DFT results

We ran r2SCAN+rVV10 on the reaction AsH2C(CH3)3(g) → AsHC(CH3)3* + H* (dissociative adsorption) at the two atoms of one dimer (bare Ge and bare Ge) on clean Si(001) 2×1 (surface supercell of 2.36 nm²) (remark: not checked against measurements) and found that its adsorption energy before reaction (negative if bound) is -1.42 eV and its reaction energy (from the separated reactants to the product) is -1.97 eV.
We ran r2SCAN on a Zn atom (bonded to 5 O; to 4 O without the defect; 3.62 Å from the defect) at an O vacancy holding one H (charge +1; as H on metal; the missing O was bonded to 1 In and 2 Ga; nearest metals Ga at 1.8 Å, In at 2.2 Å, Ga at 2.9 Å, Ga at 3.4 Å and Ga at 3.6 Å) in a-In–Ga–Zn–O with cation ratio In:Ga:Zn = 2:3:1 (remark: such values missed their lab check; a learned potential made the glass; includes a lasting rearrangement of the glass) and found that its quadrupole coupling C_Q of ⁶⁷Zn is -13.2 MHz and its field-gradient asymmetry η is 0.49.
When an O atom (neighbours Zn at 2.04 Å (which has 5 O), Zn at 2.06 Å (4 O), In at 2.07 Å (5 O), In at 2.10 Å (5 O)) in low-density a-InGaZnO4 model with ρ = 5.53 g·cm⁻³ (quenched, defect-free, sample ID 3, 1 eV broadening applied, energy calibrant: measured ZnO peak) is calculated with r2SCAN with half a core hole (remark: such values missed their lab check; a learned potential made the glass), the onset of the O K-edge absorption (where the cross-section reaches 0.25 Mb) is 531.65 eV, the centroid of the O K-edge absorption (over 528 to 548 eV) is 538.56 eV, the peak energy of the O K-edge absorption (1st of 2 peaks) is 534.8 eV and the peak energy of the O K-edge absorption (2nd of 2 peaks) is 537.7 eV.
When the point defect P_i in α-Al2O3 in R-3c (direction-averaged, defect charge +3, carrier-phonon scattering not included) is calculated with r2SCAN + T-matrix and Boltzmann transport (remark: this method missed its lab check on dopants that give free carriers; the defect's scattering is probably a little low), the lattice thermal conductivity at 300 K (1e17 defects/cm³) is 39.5 W/(m K), the lattice thermal conductivity at 300 K (1e18 defects/cm³) is 39.3 W/(m K), the lattice thermal conductivity at 300 K (1e19 defects/cm³) is 37.3 W/(m K), the lattice thermal conductivity at 300 K (1e20 defects/cm³) is 27.4 W/(m K) and the lattice thermal conductivity at 300 K (1e21 defects/cm³) is 13.8 W/(m K).
When the O-transfer step from adsorbed OOH to the Ru(0001) surface, OOH* → OH* + O* is calculated with RPBE//rev-vdW-DF2 (remark: a bond is so stretched that an adsorbate may be little more than its pieces; the path may not begin at the reactant's pose; no saddle was found on the path), the energy of the proposed path's top above the adsorbed reactant is 0.00 eV.
We ran r2SCAN+rVV10 on one Mn adatom on free-standing graphene with a V2(H)4 divacancy, i.e. one H bonded to each of the 4 rim atoms (at the energy maximum along the penetration reaction coordinate) and found that its deformation energy of the sheet is 2.25 eV.
When the (H_i + F_O) complex in zircon (ZrSiO4) (most stable configuration of each charge state) is calculated with DD-r2SCAN (remark: the pair may not be bound; not checked against measurements), the lowest principal value of the elastic dipole (positive if it expands the crystal) (charge +2, Fermi level at the valence band top) is -1.4 eV, the middle principal value of the elastic dipole (positive if it expands the crystal) (charge +2, Fermi level at the valence band top) is 6.2 eV and the highest principal value of the elastic dipole (positive if it expands the crystal) (charge +2, Fermi level at the valence band top) is 13.9 eV.
When Ge-doped polar orthorhombic (Pca2_1) ZrO2 with Ge on 6.25% of the cation sites and uncompensated vacancies on 1.56% of the O sites (unstressed, disorder represented by a single Zr30Ge2O63 quasirandom cell) is calculated with r2SCAN+rVV10, the effective coordination number of Ge is 4.1, the mean bond length of Ge is 1.947 Å, the effective coordination number of Zr is 6.5, the mean bond length of Zr is 2.137 Å, the effective coordination number of O is 3.2 and the mean bond length of O is 2.123 Å.
When the gas-phase dissociation GaH2(SMe) → GaH2 + SMe is calculated with ωB97M-V//ωB97X-D3(BJ) (remark: not checked against measurements), the bond dissociation energy at 0 K is 3.52 eV.
We ran r2SCAN on a Zn atom (bonded to 4 O; 3.92 Å from the defect) at interstitial H (charge -1; as H on metal; nearest metals Ga at 1.5 Å, Zn at 2.2 Å, Zn at 2.3 Å, Zn at 2.9 Å and Zn at 3.4 Å) in a-GaZnO (Ga:Zn = 1:2) (remark: not checked against measurements; a learned potential made the glass; usually not the lowest form at this charge; without the cell's charged background, about 0.2 eV higher per unit of positive charge; with the core hole its sign may differ) and found that its initial-state Zn 1s binding-energy shift (relative to its element's mean in the defect-free film) is -0.68 eV and its initial-state Zn 1s binding-energy shift (relative to the same atom without the defect) is -0.36 eV.
We ran transition-state theory on rev-vdW-DF2//r2SCAN+rVV10 on the reaction [C5H7O2]* + Ru(tmm)(CO)3 → [C5H7O2]Ru(tmm)(CO)2* + CO (Ru(tmm)(CO)3 = tricarbonyl(trimethylenemethane)ruthenium) at a full inhibitor layer of acetylacetone (enol) (bound by Hacac + NH2* → C5H7O2* + NH3; 3.4 per nm²), less one molecule per cell, on non-crystalline Si3N4 with 4.3 surface NH2 and 4.3 surface NH per square nanometer (in-plane cell area 1.16 nm², pressure of the gas 10 Pa) (remark: not checked against measurements; an unconfirmed saddle; its edge-sharing tetrahedra may be unusually reactive; one patch of a glass that a learned potential made; the slab has a lower form; with estimated vibrations) and found that its log10 of the net rate per site in s⁻¹, ignoring competing reactions (150 °C) is -15.9, its log10 of the net rate per site in s⁻¹, ignoring competing reactions (250 °C) is -12.9 and its log10 of the net rate per site in s⁻¹, ignoring competing reactions (350 °C) is -10.8.
We ran HSE06 on r2SCAN geometries on a Ga atom (bonded to 4 O at 1.77 to 1.93 Å) in a-GaZnO (Ga:Zn = 1:5) (defect-free quenched configuration #2) (remark: such values missed their lab check; a learned potential made the glass; the sign means little, as η is near 1) and found that its quadrupole coupling C_Q of ⁷¹Ga is 29.3 MHz.
We ran rev-vdW-DF2 on the reaction Ta((CH3)3CN)(N(CH3)2)2N* → Ta((CH3)3CN)(N(CH3)2)N* + N(CH3)2* on N-terminated ε-TaN(10-11) (remark: this method puts whole depositions too far uphill) and found that its reaction energy (each species adsorbed separately) is -0.95 eV.
When a free-standing (-101) slab of monoclinic (P21/c) ZrO2 with 8 cation layers (2×1 in-plane supercell, unpassivated) is calculated with PBEsol on r2SCAN+rVV10 geometries (remark: not checked against measurements), the surface energy (mean of both faces) is 1.34 J/m², the energy relative to the bulk monoclinic (P21/c) phase is 370.2 meV per cation and the magnitude of the difference between its faces' vacuum levels is 0.00 eV.
When a Si dangling bond (backed by two N and one O) with Sb in place of the Si near the interface of Si4O5N2 on Si(001) (1.9 Å into the a-Si4O5N2 from interface 1) is calculated with HSE06 (remark: one site in one model; shallow levels aren't counted), the stable charge across the gap of Si is 0.00 e.
We ran r2SCAN+rVV10 on the reaction O-H* + MoCl5 → O-MoCl4* + HCl at a full inhibitor layer of aniline (bound by aniline + OH* → C6H6N* + H2O; 3.9 per nm²), less one molecule per cell, on a-Ta2O5 with an OH site density of 4.7 sites/nm² (supercell area of 1.27 nm²) (remark: one patch of a glass that a learned potential made; the slab has a lower form) and found that its reacting H-Cl distance at the transition state is 1.37 Å, its reacting Mo-O distance at the transition state is 2.26 Å, its reacting O-H distance at the transition state is 1.52 Å and its reacting Mo-Cl distance at the transition state is 2.66 Å.
We ran r2SCAN+rVV10 on Ga- and Ta-codoped o-HfO2 (Pca2₁), Ga at 12.5% and Ta at 12.5% of the cation sublattice (σ = 0, Hf24Ga4Ta4O64 SQS (one configuration), homogeneous P reversal through Pbcm, O anions traversing the metal planes) (remark: not checked against measurements) and found that its switching barrier is 147.2 meV per formula unit, its energy of the reversed state relative to the start, with the dopants left in place is 1.9 meV per formula unit and its spontaneous polarization (half the charge switched along c) is 78.8 μC/cm².
When a surface Hf atom (bonded to 6 O, and to N of the adsorbate; 3.0 Å below the adsorbate-free surface's top heavy atom) beside intact adsorbed aniline on HfO2 (amorphous, 6.7 surface OH per nm²) (adsorption density 0.84 nm⁻²) is calculated with PBEsol ΔSCF on r2SCAN+rVV10 geometries (remark: its lab check passed, but had no case like this; one small patch, and a learned potential made the glass; less sure for a transition metal in a compound), the core-level Hf 4f7/2 binding-energy shift (relative to the substrate's own line) is 0.28 eV.
We ran RPBE on the point defect Zr_Ru in RuAl in Pm-3m (remark: not checked against measurements; may not be converged with the cell's size) and found that its formation energy relative to that of Zr's most stable site (extreme Ru-rich limit, where a native defect costs no energy) is 2.40 eV, its formation energy relative to that of Zr's most stable site (extreme Al-rich limit, where a native defect costs no energy) is 0.32 eV and its formation energy relative to that of Zr's most stable site (chemical potentials midway between their two extremes) is 1.36 eV.
When a C atom (bonded to H, 2 C and Ru; one of 4 alike) of intact adsorbed Ru(EtCp)2 on bare (110)-oriented molybdenum surface (adsorption density 0.89 nm⁻²) is calculated with RPBE ΔSCF on r2SCAN+rVV10 geometries (remark: its lab check passed, but had no case like this; partly dissociated, with a bond stretched by over 18%), the core-level C 1s binding energy (from the Fermi level, calibrated to one measured line) is 284.41 eV.
When a surface Ti atom (bonded to 5 N, and to Br of the adsorbate; 0.1 Å below the adsorbate-free surface's top heavy atom; one of 4 alike) beside intact adsorbed HfBr4 on clean TiN(100) (adsorption density 0.86 nm⁻²) is calculated with r2SCAN ΔSCF on r2SCAN+rVV10 geometries (remark: its lab check passed, but had no case like this; its calibration, in a metal, may not carry over), the core-level Ti 2p3/2 binding energy (from the Fermi level, calibrated to one measured line) is 454.76 eV.
We ran LDA on orthorhombic antipolar Hf0.5Zr0.5O2 (space group No. 61, Pbca) containing nickel on 6.25% of its cation sites and charge-balancing oxygen vacancies on 3.12% of its O sites (unstressed, disorder represented by a single Hf15Zr15Ni2O62 quasirandom cell) (remark: not checked against measurements) and found that its energy relative to the polar Pca21 phase is -6.9 meV per formula unit.
When the reaction B-O + H2O → B-OH + H-O of one molecule with one B-O bond in BPSG with an atomic ratio B:P:Si = 3:2:14 (modeled as Si28B6P4O75) (at a representative 1.37 Å B–O bond, attacked B coordinated by 3 O, leaving O by 1 B and 1 Si, B–O–Si angle 138°) is calculated with PBE0-D3(BJ) on r2SCAN+rVV10 geometries (remark: not checked against measurements; the glass is a bond-switching model), the energy of the molecule beside the bond before it reacts (relative to the free gas and the empty glass) is -0.44 eV.
We ran LAK on r2SCAN geometries on a Zn atom (bonded to 3 O; to 4 O without the defect; 1.64 Å from the defect) at an O vacancy (charge 0; the missing O was bonded to 1 In, 1 Ga and 1 Zn; nearest metals Ga at 1.6 Å, Zn at 1.6 Å, In at 2.0 Å, In at 3.5 Å and Ga at 3.6 Å) in a-In–Ga–Zn–O with cation ratio In:Ga:Zn = 2:1:2 (remark: such values missed their lab check; a learned potential made the glass) and found that its quadrupole coupling C_Q of ⁶⁷Zn is -15.9 MHz.
When the TaFCl2⁻ + Cl dissociation channel of electron attachment to an isolated TaFCl3 molecule is calculated with B2GP-PLYP-D3(BJ)//ωB97X-D3(BJ) (remark: not checked against measurements), the thermochemical threshold energy at 0 K is 3.10 eV.
We ran DD-RSH-CAM on Be on Y's site in cubic Y2O3 in Ia-3 (on the 8a site with 6 O neighbours at a mean 2.28 Å) (remark: this charge state isn't settled) and found that its distance from the Be atom to its nearest neighbour, O (charge -1) is 1.59 Å and its displacement of the Be atom from the lattice site (charge -1) is 1.10 Å.
When the band of the Si-H stretch of SiH bonded to three C (2 modes per cell) at the reacting site before the step H* + H* → H2(g) (at two neighbouring atoms of a step's edge (Si-H and Si-H); with very narrow terraces) on H-covered 4H-SiC(000-1) with bilayer steps (2.6 nm² cell) is calculated with rev-vdW-DF2, the mean length of the stretching bonds is 1.508 Å.
We ran LAK with a full core hole on r2SCAN geometries on an O atom (neighbours In at 2.05 Å (which has 5 O), In at 2.08 Å (5 O), In at 2.20 Å (6 O); 2.98 Å from the defect) at an O vacancy (charge +2; the missing O was bonded to 1 In, 1 Ga and 2 Zn; nearest metals Zn at 2.0 Å, Zn at 2.3 Å, In at 2.6 Å, Ga at 2.6 Å and In at 3.3 Å) in a-In–Ga–Zn–O with cation ratio In:Ga:Zn = 3:1:2 (broadening = 1 eV, energy calibrated to expt. ZnO peak) (remark: not checked against measurements; a learned potential made the glass) and found that its peak cross-section of the O K-edge absorption (1st of 5 peaks) is 0.73 Mb, its peak cross-section of the O K-edge absorption (2nd of 5 peaks) is 0.81 Mb, its peak cross-section of the O K-edge absorption (3rd of 5 peaks) is 0.57 Mb, its peak cross-section of the O K-edge absorption (4th of 5 peaks) is 0.59 Mb and its peak cross-section of the O K-edge absorption (5th of 5 peaks) is 0.41 Mb.
When the gas-phase ion-pair formation e⁻ + Sn(NHMe)4 → Sn(NHMe)3⁻ + NHMe⁺ (rearranged) + e⁻ is calculated with ωB97M-V//ωB97X-D3(BJ) (remark: not checked against measurements), the thermochemical threshold energy at 0 K is 6.63 eV.
When the reaction N (adatom) + Ge (top layer) → N (top layer) + Ge (adatom) (incorporation of an adatom) on clean Si(001)-2×1, with its top layer of Ge (simulation cell of area 2.36 nm²) is calculated with r2SCAN+rVV10, the change in the cell's outward dipole (with N in the top layer, and the Ge atom that it displaced as an adatom nearby, from the slab with N as an adatom) is 0.07 e Å.
We ran r2SCAN on interstitial Ga in amorphous SiBCN containing 8% H (cell average, taking the minimum-energy configuration from each cell) (remark: not checked against measurements; the glass is a bond-switching model; the guest binds to a flaw of the glass in some cells) and found that its transition level above valence band (+1/0) is 1.40 eV.
We ran DD-RSH-CAM on the point defect Na_i in B-Nb2O5 in C2/c (remark: a lower state may be missing; this method missed its lab check on levels) and found that its zero phonon line (hole capture at charge 0) is 4.47 eV, its relaxation energy (hole capture at charge 0) is 0.82 eV, its mean phonon energy (hole capture at charge 0) is 92 meV, its lower bound on the Huang Rhys factor (hole capture at charge 0) is 8.9, its classical barrier to nonradiative capture (hole capture at charge 0) is 4.05 eV and its emission peak if radiative (hole capture at charge 0) is 3.65 eV.